* MgZn$_{3}$O$_{2}$S$_{2}$ (Pmm2, #25): r2SCAN (remark: doubtful: the cell and its end members may not have kept one structure) excess enthalpy over a mechanical mixture of Pmmn Mg$_{2}$OS and Pmmn Zn$_{2}$OS -38.77 meV/atom